DFT results

cubic Cr₃IrN in Pm3̄m, double counting: fixed, kelvin: 600 by PBEsol+DMFT at 600 K with a fixed double counting -> magnetic-ion share of the DMFT DOS at the gap edge where that share is smaller (0 if gapless or if a wide band sets the gap) 0.0 %
tetragonal SrCrO₂ in P4/mmm, start: HSE06 by G0W0 from HSE06 -> HSE06+G0W0 band gap 2.00 eV, minimum direct quasiparticle gap within a single spin channel (G_0W_0, HSE06 starting point) 2.49 eV, splitting between majority- and minority-spin conduction band edges in HSE06-based G0W0 0.00 eV, VBM exchange splitting ΔE_ex (G₀W₀/HSE06) 0.00 eV
orthorhombic Li₃SbS₄ in Pmn2₁ by DFT-r2SCAN -> mass density 2.56 g/cc, energy relative to competing phases -30 meV atom⁻¹, E_coh per atom 3.38 eV per atom
tetragonal BaTbCuO₂(BO₃) in P4bm by DFT-HSE06 (remark: 4f levels left out) -> computed minimum direct band gap 3.80 eV
cubic LiH in I4̄3d by DFT-PBE -> elastic shear modulus 5.5 GPa, tensile modulus 15 GPa; vs lab value: LiH (Fm-3m): shear modulus = 35 GPa (polycrystal, 298 K, 7Li isotope, ultrasound), Young's modulus = 78.1 GPa (polycrystal, 298 K, 6Li isotope, ultrasound)
tetragonal FeMoCl₄ in I4/m by r2SCAN+U+rVV10 -> mass density 3.18 g/cc, energy relative to competing phases 155 meV atom⁻¹
triclinic Na₄TiO₄ in P1̄ by DFT-r2SCAN -> computed bandgap 3.98 eV
tetragonal KEuAu₅Si₃ in P4mm by DFT-r2SCAN -> average volume per atom 20.5 Å³ per atom
monoclinic Cs₂BiGaBr₆ in C2/m by rev-vdW-DF2 -> computed minimum direct band gap 0.96 eV
ThTiO4 in I41/amd by DFT-HSE06 -> enthalpy of formation -3.60 eV per atom
hexagonal Ti₂Ta in P6/mmm by DFT-r2SCAN -> mass density 8.67 g/cc, E_coh per atom 5.73 eV per atom, total density of states (TDOS) at E_F 0.76 per eV per atom
orthorhombic ordered TiTa₀.₅Nb₀.₅ in Cmmm by DFT-r2SCAN -> average volume per atom 17.7 Å³ per atom